Computed values

Crystal & System & Functional & Remark & Thermodynamic threshold energy at 0 K [eV] \\
\hline
gas-phase dissociative electron attachment e⁻ + CH2C≡CH → CHCCH⁻ + H & parent molecule: propargyl radical & r²SCAN-D4//ωB97X-D3(BJ) & not checked against measurements & 2.88 \\
the gas-phase dissociative ionization e⁻ + MoCl5(NCO) → MoCl5 + NCO⁺ + 2 e⁻ & - & ωB97M-V//ωB97X-D3(BJ) & not checked against measurements; far from the other functionals & 12.93 \\
the gas-phase dissociative ionization e⁻ + TeBr3 → TeBr2 + Br⁺ + 2 e⁻ & - & B2GP-PLYP-D3(BJ)//ωB97X-D3(BJ) & not checked against measurements & 12.79 \\
gas-phase ion-pair formation e⁻ + InMe(OH)2 → In(OH)2⁻ + CH3⁺ + e⁻ & - & CCSD(T)//ωB97X-D3(BJ) & not checked against measurements & 10.03 \\
the gas-phase dissociative ionization e⁻ + Fe(CO) → Fe + CO⁺ + 2 e⁻ & - & CCSD(T)//ωB97X-D3(BJ) & not checked against measurements; a ground state's spin is unsure; the neutral has a lower form & 14.08 \\
gas-phase dissociative ionization e⁻ + SiMe(OH)3 → SiMe(OH)2⁺ + OH + 2 e⁻ & - & ωB97M-V//ωB97X-D3(BJ) & not checked against measurements & 12.04 \\
gas-phase dissociative ionization e⁻ + In(acac)3 → In(acac)2 + acac⁺ (rearranged) + 2 e⁻ & acac: acetylacetonato & PBE0-D3(BJ)//ωB97X-D3(BJ) & not checked against measurements & 12.10 \\
TiF$_{3}$⁻ formation through loss of neutral OH in DEA to gaseous TiF$_{3}$(OH) & - & r²SCAN-D4//ωB97X-D3(BJ) & not checked against measurements & 3.91 \\